DFT-r2SCAN run on Zr2O (Pbcn), (111) facet finished: E_surf = 1.99 J/m^2
DFT-r2SCAN run on TaPd2 (Immm) finished: ρ = 14.03 g/cm³, formation energy with respect to competing phases = -11 meV atom⁻¹, cohesive energy = 5.84 eV/atom, DOS(EF) = 0.57 per eV per atom
DFT-r2SCAN run on LaPd3O4 (Pm-3n) finished: ρ = 8.38 g/cm³, formation energy with respect to competing phases = 31 meV atom⁻¹, cohesive energy = 4.99 eV/atom, DOS(EF) = 0.39 per eV per atom
r2SCAN+rVV10 run on KBa4O5 (Immm) finished: volume per atom = 20.6 Å³ per atom
DFT-r2SCAN run on Ga2Ti5N3 (R-3m), interstitial Cl finished: binding energy Eb of one inserted Cl atom = -2.71 eV, relaxation volume of one Cl interstitial = 18.5 Å³, M_tot(host cell + one Cl atom) − M_tot(host cell) = 0.00 μ_B
DFT-r2SCAN run on Mn5Co6Ge (P-3m1), neutral Co vacancy, Co-rich finished: ΔEf = 1.50 eV
HSE06 with spin-orbit coupling where it matters, over all directions run on CaGa2Sb2O7 (R32) finished: electron effective mass = 0.90 mₑ
DFT-r2SCAN run on hafnium titanate (HfTiO4) (P-42_1m) finished: self-trapping energy of the electron polaron = 0.53 eV, self-trapped electron level depth = 1.40 eV, energy gain from electron self-localization on a metal or metalloid atom = 0.53 eV
r2SCAN+rVV10 run on Cd4Te3S (P-4m2) finished: volume per atom = 31.9 Å³ per atom
DFT-r2SCAN run on Li2CdZnP2 (R3m), (11-20) facet finished: E_surf = 0.63 J/m^2
DFT-r2SCAN run on CdAl4Sb4S (R3m) finished: ρ = 4.29 g/cm³, formation energy with respect to competing phases = 9 meV atom⁻¹, cohesive energy = 3.24 eV/atom
DFT-r2SCAN run on Ce2InO2 (I4/mmm) finished: largest local moment = 0.73 μ_B, magnetization = 0.00 T, unsigned degree of spin polarisation at EF = 0.00 %, energy gain of the FM state over the most stable alternative spin configuration = -22 meV per magnetic atom
r2SCANh run on Ag4MnIr3(SO4)8 (P-1) finished: ρ = 5.03 g/cm³, formation energy with respect to competing phases = 2 meV atom⁻¹
DFT-r2SCAN run on Ba3In2Sn2 (Immm) finished: calculated bandgap energy = 0.00 eV
DFT-r2SCAN run on Co4Ga13 (C2/m) finished: bulk elastic modulus = 119 GPa
DFT-r2SCAN run on Y4TiN4 (I4/m) finished: shear modulus G = 92 GPa, E-modulus = 226 GPa
r2SCAN+rVV10 run on Mg2HgTe3 (Cmc2_1) finished: bulk elastic modulus = 40 GPa
the study of a defect (r2SCAN, against HSE06's band edges) run on magnesium boronitride (Mg3BN3) (P6_3/mmc), Cu interstitial (Cu_i) finished: defect formation energy for a midgap Fermi level, minimized over the allowed atomic chemical potentials = 1.44 eV, formation energy of the interstitial with the Fermi level at midgap, referenced to the pure element = 1.44 eV
DFT-PBEsol run on TaRh (P4/mmm) finished: bulk elastic modulus = 262 GPa
DFT-r2SCAN run on Y2Cu2Ag (Cmmm), (010) facet finished: work function Φ = 3.72 eV
a hydrogen-like model (on r2SCAN+rVV10's band mass) run on Bi2Te3 (R-3m), Br on Te's site (remark: a hydrogen-like estimate) finished: HSE06 ionization energy of the deepest defect level, measured from the nearer band edge = 0.00 eV, Br donor level below the conduction band minimum (HSE06) = 0.00 eV
DFT-r2SCAN run on Ta2Rh5Ge (P4/mmm) finished: heat of formation = -0.56 eV/atom
DFT-HSE06 run on CaNb2O6 (Pmma) finished: total magnetic moment per atom = 0.00 μB per atom
DFT-r2SCAN run on Ba9In4 (I4/m), (310) surface finished: E_surf = 0.42 J/m^2